DFT results

| Crystal | Symmetry | Functional | Density of states N(E) averaged over approximately E$_F$ ± 0.2 eV [states/eV per atom] | Shear modulus (VRH average) [GPa] | Young's modulus E in the Hill approximation [GPa] | Second-order elastic constant C$_{11}$ [GPa] | Second-order elastic constant C$_{12}$ [GPa] | Second-order elastic constant C$_{13}$ [GPa] |
|---|---|---|---|---|---|---|---|---|
| Ag$_5$Y | P4/mmm, no. 123 | PBEsol | 0.384 | 19.39 | 54.55 | 99.63 | 97.42 | 90.25 |